Computed values

When a Ga atom (bonded to 4 O; 3.35 Å from the defect) at an O vacancy holding two H (charge 0; as two H on metals; the missing O was bonded to 3 In and 1 Zn; nearest metals In at 1.8 Å, Zn at 2.0 Å, In at 2.2 Å, In at 2.6 Å and Ga at 3.5 Å) in glassy InGaZnO4 is calculated with LAK on r²SCAN geometries (remark: such values missed their lab check; a learned potential made the glass; includes a lasting rearrangement of the glass; the sign means little, as η is near 1), the quadrupole coupling C_Q of ⁷¹Ga is -9.7 MHz.